Calculated properties

theta-Al2O3 (C2/m), complex of F replacing O and an Al-site vacancy, in its lowest form at each charge by r2SCAN (remark: the supercell may bias an open shell's anisotropy; not checked against measurements) -> dE_f/dε_∥ ((001) biaxial strain, tension positive, charge state -1, EF = E_VBM) 189 meV/%, dE^f/dε under [100] uniaxial tension, charge state -1, EF = EV 7 meV/%